DFT results

SrLa2S2F4 (I4/mmm), (100) surface, 6.0 Å film
functional: HSE06
avg. NN distance r_NN: 2.475 angstrom
distance between the top and bottom atomic planes of the slab: 5.873 angstrom
shortest interatomic contact: 2.404 angstrom

cubic ThNiPb (110) (F-43m, No. 216), t_film = 13.9 Å
functional: r²SCAN
avg. NN distance r_NN: 2.740 angstrom
distance between the top and bottom atomic planes of the slab: 12.08 angstrom
shortest interatomic contact: 2.563 angstrom

SrLaAgSe3 (P21/m), (100) surface, 15.3 Å film
functional: PBEsol
avg. NN distance r_NN: 2.790 angstrom
distance between the top and bottom atomic planes of the slab: 14.62 angstrom
shortest interatomic contact: 2.615 angstrom

orthorhombic Nb2MoGe6 (001) (C222, No. 21), t_film = 6.7 Å
functional: r²SCAN
avg. NN distance r_NN: 2.616 angstrom
distance between the top and bottom atomic planes of the slab: 4.688 angstrom
shortest interatomic contact: 2.586 angstrom

Rh3Ga (I4/mmm), (100) surface, 7.7 Å film
functional: r²SCAN
avg. NN distance r_NN: 2.617 angstrom
distance between the top and bottom atomic planes of the slab: 5.813 angstrom
shortest interatomic contact: 2.602 angstrom

monoclinic gadolinium orthoniobate (GdNbO4) (C2/c, No. 15), (010) facet, t_film = 5.5 Å
functional: PBEsol
avg. NN distance r_NN: 1.909 angstrom
distance between the top and bottom atomic planes of the slab: 4.643 angstrom
shortest interatomic contact: 1.833 angstrom

CaAg2SiSe4 (I222), (100) surface, 3.5 Å film
functional: r²SCAN
avg. NN distance r_NN: 2.470 angstrom
distance between the top and bottom atomic planes of the slab: 2.321 angstrom
shortest interatomic contact: 2.330 angstrom

tetragonal TaMo2 (110) (P4/mmm, No. 123), t_film = 4.5 Å
functional: r²SCAN
avg. NN distance r_NN: 2.605 angstrom
distance between the top and bottom atomic planes of the slab: 2.162 angstrom
shortest interatomic contact: 2.545 angstrom